TiGe [Fm-3m, #225]
functional: PBEsol
calculated bandgap: 0.00 eV

zinc-blende ZnSe
functional: PBE
B0: 61 GPa
lab value: bulk modulus = 62.4 GPa (zincblende)

Mn₂FeNi [P4/mmm, #123], -2.25% strain applied along the [110] axis
functional: MACE-MPA-0 (machine-learned potential)
elastic strain energy: 1.792 meV atom⁻¹
tension-positive uniaxial stress: -1.886 GPa

HgPbSTe [R3m]
functional: MACE-MPA-0 (machine-learned potential)
remark: doubtful: it relaxed to a cell whose proportions differ from the given one's by over 8%; without LO-TO splitting
highest optical phonon frequency at Γ: 200 1/cm

CoNi3Al4 [Im-3m], -1% biaxial strain in the (001) plane
functional: SevenNet-0 (machine-learned potential)
V/N: 11.9 Å³ per atom

lead metaantimonate (PbSb₂O₆) [R-3m, #166], external pressure of 3 GPa
functional: r2SCAN
electron band mass: 2.81 m₀

Hf₂ZrTiO₈ [R3m, #160]
functional: r2SCAN
V/N: 10.4 Å³ per atom

Bi3AsO7 [P-1]
functional: PBE
calculated minimum direct energy gap: 2.181 eV